{"compound": "tetragonal TiZn2Ga", "space_group": "P4/mmm, No. 123", "method": "DFT-HSE06", "Debye temperature ΘD from the average sound velocity [K]": 441.7}
{"compound": "B2 RhAl", "space_group": "Pm-3m, No. 221", "system": "uniaxial [110] strain of +1%", "method": "DFT-r2SCAN", "min. optical phonon freq. at Γ (imag. as negative) [cm⁻¹]": 278.0}
{"compound": "tetragonal K2Na2OSe", "space_group": "P4mm, No. 99", "system": "(100) in-plane biaxial strain of +0.8%", "method": "DFT-r2SCAN", "cell parameter along the c axis [Å]": 7.134, "theoretical density [g/cm^3]": 2.677, "average nearest-neighbor distance [Å]": 2.714, "shortest bond length from Na to its first coordination sphere [Å]": 2.489, "longest Na–neighbour distance in the first coordination sphere [Å]": 2.512}
{"compound": "Sc5FeS6", "space_group": "P-31m", "method": "DFT-PBEsol", "remark": "not the ground state", "C13 [GPa]": 86.69, "C33 [GPa]": 199.9, "C44 [GPa]": 84.74, "largest local spin magnetic moment μ_spin [μB]": 2.477, "polycrystalline Poisson's ratio ν (Hill average)": 0.262, "longitudinal wave speed cL in a polycrystal [km/s]": 6.873}
{"compound": "trigonal ordered Zr0.5Ti0.5As", "space_group": "P-3m1, No. 164", "method": "DFT-HSE06", "near-Fermi-level density of states (DOS, window half-width ≈ 0.2 eV) [states/eV per atom]": 0.515}
{"compound": "trigonal Ga2BP3", "space_group": "P3m1, No. 156", "system": "uniaxial [0001] strain of -2.4%", "method": "PET-OMat-S (machine-learned potential)", "energy difference ΔE with respect to the unstrained lattice [meV/atom]": 6.610, "tension-positive uniaxial stress [GPa]": -4.976}
{"compound": "delafossite AgAlO2", "space_group": "R-3m, No. 166", "method": "GW (G₀W₀@HSE06)", "calculated lowest direct band-gap energy E_dir [eV]": 4.105}
{"compound": "GeSn2Se6", "space_group": "C2/m", "method": "r2SCAN+rVV10", "V/N [Å^3/atom]": 25}
{"compound": "monoclinic ordered In0.5Al0.5Cl3", "space_group": "C2, No. 5", "system": "+1% biaxial strain parallel to (001), zero out-of-plane strain", "method": "HSE06+D3", "min. optical phonon freq. at Γ (imag. as negative) [cm⁻¹]": 83.85}
{"compound": "tetragonal Hf2RhCu3", "space_group": "P4mm, No. 99", "system": "under an applied pressure of 4 GPa", "method": "DFT-PBEsol", "V/N [Å^3/atom]": 15}
{"compound": "cubic perovskite SrFeO3", "space_group": "Pm-3m, No. 221", "system": "uniaxial [001] strain of +3%", "method": "MACE-MPA-0 (machine-learned potential)", "energy difference ΔE with respect to the unstrained lattice [meV/atom]": 5.724, "tension-positive uniaxial stress [GPa]": 4.919}
{"compound": "triclinic AgAs2F12", "space_group": "P-1, No. 2", "method": "rVV10", "formation energy [eV per atom]": -1.9}
{"compound": "cubic InSnP", "space_group": "F-43m, No. 216", "method": "DFT (LDA)", "V/N [Å^3/atom]": 26}
{"compound": "tetragonal Li2CdSiSe4", "space_group": "I-4, No. 82", "method": "DFT-PBEsol", "total (electronic + ionic) dielectric constant": 8}
{"compound": "rhombohedral K2PbGeBr6", "space_group": "R3, No. 146", "method": "DFT (LDA)", "remark": "doubtful: it relaxed to a cell whose proportions differ from the given one's by over 8%", "calculated bandgap [eV]": 1.8}
{"compound": "tetragonal CaZnO2", "space_group": "I41/amd, No. 141", "method": "rigid-ion Morse (force field)", "V/N [Å^3/atom]": 12}
{"compound": "trigonal ordered Nb0.5Ta0.5Al5", "space_group": "P312, No. 149", "method": "DFT-r2SCAN", "theoretical density [g/cm^3]": 4.706, "average nearest-neighbor distance [Å]": 2.782, "unit cell dimension a [Å]": 4.977, "cell parameter along the c axis [Å]": 8.944, "average Ta-site bond length (12 nearest neighbors) [Å]": 2.826}
{"compound": "rhombohedral Mg3AlGaSe6", "space_group": "R3m, No. 160", "system": "uniaxial [1-100] strain of +3%", "method": "rVV10", "V/N [Å^3/atom]": 26}
{"compound": "Rb4SSe", "space_group": "P4/mmm", "method": "GW (G₀W₀@PBEsol)", "calculated bandgap [eV]": 3.3}
{"compound": "orthorhombic CaCuC2", "space_group": "Amm2, No. 38", "method": "MACE-MPA-0 (machine-learned potential)", "formation energy [eV per atom]": 0.0}
{"compound": "In2PSb", "space_group": "Pmc21", "method": "MVS", "calculated bandgap [eV]": 1.1}
{"compound": "rhombohedral CdZn3Ge2O8", "space_group": "R-3m, No. 166", "system": "lattice parameters set to CdZn3Sn2O8 values", "method": "HISS", "calculated bandgap [eV]": 3.4}
{"compound": "Rb3LaI6", "space_group": "C2/m", "method": "optB88-vdW", "V/N [Å^3/atom]": 52}
{"compound": "monoclinic Rb2PbCd2Se4", "space_group": "C2/m, No. 12", "method": "DFT-PBEsol", "min. optical phonon freq. at Γ (imag. as negative) [cm⁻¹]": 35.12, "mean clamped-ion dielectric constant": 6.502, "isotropically averaged refractive index n(λ → ∞)": 2.550}